First-principles data

Crystal	System	Method	Remark	A$_{iso}$(¹⁷⁷Hf) [MHz]	¹⁷⁷Hf anisotropic hyperfine parameter b (A∥ = a + 2b) [MHz]
baddeleyite-type HfO$_{2}$	La$_{\mathrm{Hf}}$–Nb$_{\mathrm{Hf}}$, charge +1, spin 1/2, about C1 symmetry, nucleus: Hf with 7 O at 2.02 to 2.22 Å, 2.22 Å from the atom with the most spin	DD-PBE0 on HSE06 geometries	the isotropic part lacks core polarization	-7.55	-0.35